Simulation summary

| crystal | case | method | remark | result |
|---|---|---|---|---|
| atomic chlorine adsorbed on the clean (111) facet of Pt | θ = 0.94 nm⁻² | vdW-DF2 | the same calculation in r2SCAN+rVV10 missed its lab check | adsorbate binding energy Eb (more negative = stronger binding) -2.41 eV; adsorption energy relative to ½ Cl2 -1.27 eV |
| TiCl4/(2×1)-O/Mo(110) with half a monolayer of threefold-site O | molecularly adsorbed at 0.89 per nm² | RPA@PBEsol//r2SCAN+rVV10 | not checked against measurements; partly dissociated, with a bond stretched by over 18%; at best metastable, as a reacted form is lower in r2SCAN+rVV10 | adsorbate binding energy Eb (more negative = stronger binding) -1.95 eV |
| GaEt3 adsorbed on bare Ru(0001) | coverage 0.99 per nm², intact | r2SCAN+rVV10 | this method missed its lab check; at best metastable, as a reacted form is lower in r2SCAN+rVV10 | adsorbate binding energy Eb (more negative = stronger binding) -2.33 eV |
| SiH2(NHtBu)2 adsorbed on Si(100)-(2×1), with one OH and one H on each dimer, and every OH on the same side of the row | coverage 0.42 per nm², intact | rev-vdW-DF2//r2SCAN+rVV10 | not checked against measurements | adsorbate binding energy Eb (more negative = stronger binding) -0.95 eV |
| SiCl4 on NH2/H-terminated GaN(10-10), one NH2 per top Ga and one H per top N | molecularly adsorbed at 1.01 per nm² | r2SCAN+rVV10 | not checked against measurements; at best metastable, as a reacted form is lower in r2SCAN+rVV10 | adsorbate binding energy Eb (more negative = stronger binding) -1.20 eV |
| Zn(iPr)2 adsorbed on hydroxylated α-Al2O3(0001), with 15.3 bridging OH per nm² | coverage 0.73 per nm², intact | ωB97M-V//r2SCAN+rVV10 | not checked against measurements | adsorbate binding energy Eb (more negative = stronger binding) -0.98 eV |
| adsorbed O atom on amorphous InGaZnO4 (6.9 OH/nm²) | θ = 0.86 nm⁻² | ωB97M-V//r2SCAN+rVV10 | not checked against measurements; one small patch, and a learned potential made the glass; the surface is metastable, as it has a lower form; a bond of the surface opens | adsorbate binding energy Eb (more negative = stronger binding) -2.21 eV; adsorption energy relative to ½ O2 0.46 eV |
| NH3 adsorbed on α-quartz SiO2(0001) with 9.7 geminal silanols per nm² | coverage 0.70 per nm², intact | RPA@PBEsol//r2SCAN+rVV10 | the same calculation in CCSD(T)-corrected RPA+rSE missed its lab check | adsorbate binding energy Eb (more negative = stronger binding) -0.43 eV |